formula & case & method & remark & shortest bond from adsorbate Si to surface N [Å] \\
\hline
clean TiN(100) with adsorbed SiHCl3 & non-dissociative adsorption, θ = 0.86 nm⁻² & vdW-DF2 & at best metastable, as a reacted form is lower in r2SCAN+rVV10 & 1.72 \\